Simulation summary

[r2SCAN meta-GGA] Cl impurity at the Σ7 (21-30)[0001] symmetric tilt grain boundary in hexagonal close-packed Ru, most stable interstitial segregation site, A = 0.61 nm² per solute atom (remark: this method missed its lab check): segregation energy from a substitutional site in bulk Ru (negative if bound) = -1.62 eV